Simulation summary

intermetallic BaAuGa (space group Pnma), in the CaAuGa lattice / DFT (PBEsol) / mean density of states in a window of roughly ±0.4 eV centred on EF: 0.466 states/eV per atom
intermetallic LaHgGa2Al4 (space group P4/mmm) / MACE-MPA-0 (machine-learned potential) (remark: doubtful: it relaxed to a cell whose proportions differ from the given one's by over 8%) / elastic constant C44: 32.13 GPa / Voigt-Reuss-Hill Poisson ratio ν_VRH: 0.338 / polycrystalline longitudinal sound velocity: 4.231 km/s / aggregate shear-wave velocity VS: 2.094 km/s / Debye temperature from elastic constants: 255.9 K
intermetallic La2Mn17 (space group R-3m) / DFT (PBEsol) (remark: doubtful) / elastic constant C13: 99.87 GPa / elastic constant C33: 245.5 GPa / elastic constant C44: 64.95 GPa / maximum site-projected spin moment: 2.093 μB / Voigt-Reuss-Hill Poisson ratio ν_VRH: 0.300 / polycrystalline longitudinal sound velocity: 5.387 km/s
MgZnSSe (space group Pm), -1.6% biaxial strain in the (001) plane / DD-r2SCANH / calculated smallest direct gap: 3.715 eV
cesium rubidium zinc hydride (CsRbZnH4) (space group Cmcm) / r2SCAN0 / calculated energy gap: 3.5 eV
rhombohedral AlLaO3, applied [1-100]–[11-20] shear of +2.4% / hybrid DFT (HSE06) / calculated smallest direct gap: 5.221 eV / strain energy: 1.933 meV atom⁻¹ / stress in shear: 2.710 GPa; vs lab value: unstrained AlLaO3 (perovskite, R-3c): band gap = 5.6 eV
intermetallic CoPt (space group P-3m1) / DFT (LDA) (remark: doubtful) / magnetocrystalline anisotropy energy (positive for an easy axis): 0.075 meV atom⁻¹ / uniaxial magnetocrystalline anisotropy constant Ku (positive for easy axis): 0.923 MJ/m³; vs lab value: CoPt (L1_0): magnetic anisotropy constant = 4.9 MJ/m³ (uniaxial Ku)
famatinite Cu3S4Sb / PBEsol+D3 / mean density of states in a window of roughly ±0.2 eV centred on EF: 0.207 states/eV per atom
vanadium tin oxide (VSn2O6) (space group P42/mnm) / PET-OMat-S (machine-learned potential) (remark: not the ground state) / elastic constant C44: 94.25 GPa / Voigt-Reuss-Hill Poisson ratio ν_VRH: 0.296
Hg3Pb2SeTe4 (space group Immm) / DFT (PBEsol) / volume: 29 A^3/atom
CuMn2Se4 (space group Fd-3m), spins parallel / DFT (PBEsol) / a: 10.10 Å / volumetric mass density: 6.311 g/cm^3 / mean nearest-neighbour (NN) spacing: 2.366 Å
Ca2Pt2Li (space group Immm) / r2SCAN+SOC / volume: 21 A^3/atom
indium gallium nitride (In2GaN3) (space group P-4m2) / DFT (r2SCAN) / CBM effective mass: 0.04 mₑ
Mo2S7TeW2 (space group P3m1) / r2SCAN+D3(BJ) / volume: 19 A^3/atom
Cd7MgSeTe7 (space group R3m) / SevenNet-0 (machine-learned potential) / Voigt–Reuss–Hill shear modulus: 10.35 GPa / polycrystalline Young's modulus (Hill): 28.29 GPa / elastic constant C11: 51.81 GPa / elastic constant C12: 28.52 GPa / elastic constant C13: 25.94 GPa / elastic constant C33: 54.28 GPa
Mg4Pb2SSe5 (space group P3m1) / DFT (LDA) (remark: doubtful: it includes the strain energy of another functional's geometry) / E_form: -1.0 eV atom⁻¹
HfLa2Pt4Ti2Zr (space group C222), in the La2Sc2HfZrPt4 lattice / DFT (r2SCAN) / B0: 100 GPa
Bi2O2Se (space group I4/mmm), uniaxial strain ∥ [100]: +1.5% / PBEsol+D3(BJ) / calculated smallest direct gap: 1.200 eV
intermetallic MgYNi4 (space group F-43m) / DFT (LDA) / mean density of states in a window of roughly ±0.2 eV centred on EF: 0.867 states/eV per atom
hcp Ni / DFT (r2SCAN) / mean density of states in a window of roughly ±0.2 eV centred on EF: 1.526 states/eV per atom / spin polarisation of the electronic states near the Fermi level: -80.99 % / Voigt–Reuss–Hill shear modulus: 89.52 GPa / polycrystalline Young's modulus (Hill): 235.1 GPa / elastic constant C11: 381.5 GPa / elastic constant C12: 152.8 GPa; vs lab value: Ni (Fm-3m): shear modulus = 76 GPa (electroformed); Ni (fcc, Fm-3m): Young's modulus = 200 GPa
scandium yttrium aluminum nitride (Sc3Y2Al2N7) (space group R3m) / hybrid DFT (HSE06) / volumetric mass density: 4.874 g/cm^3 / mean nearest-neighbour (NN) spacing: 2.225 Å / a: 3.182 Å / unit cell dimension c: 54.18 Å / average of the 6 shortest interatomic distances from the Y site: 2.346 Å
CNAS (Al3Ca3NbO14Si2) / TASK (remark: doubtful) / CBM effective mass: 3.54 mₑ
half-Heusler BiErNi (space group F-43m) / LDA+U / volume: 21 A^3/atom
titanium vanadium carbide (Ti2V2C3) (space group C2/m), (001) in-plane biaxial strain of -0.75% / DFT (r2SCAN) / volume: 11 A^3/atom